| Crystal | Space group | Theory | Formation energy [eV/atom] |
|---|---|---|---|
| LiZn2InTe4 | I-42m, No. 121 | r²SCAN+rVV10 | -0.6 |
| MgCd4TeS4 | I-4 | r²SCAN+rVV10 | -0.9 |